At the transition-state theory on rev-vdW-DF2//r²SCAN+rVV10 level, the reaction O-SiHCl2* + H2O2 → O-SiHCl(OOH)* + HCl (co-reactant's ligand exchange; following O-H* + SiHCl3 → O-SiHCl2* + HCl; the grafted Si is bonded to one O of the surface) on α-cristobalite SiO2(101) surface with 4.9 single silanol groups/nm² (in-plane supercell area of 1.63 nm²) (remark: r2SCAN+rVV10 missed its lab check on barriers; a higher saddle may lie on the way) shows a log10 of the first-order rate constant in s⁻¹ for barrier crossing from the adsorbed state at 300 °C of 6.8 and a log10 of the first-order rate constant in s⁻¹ for barrier crossing from the adsorbed state at 400 °C of 7.4.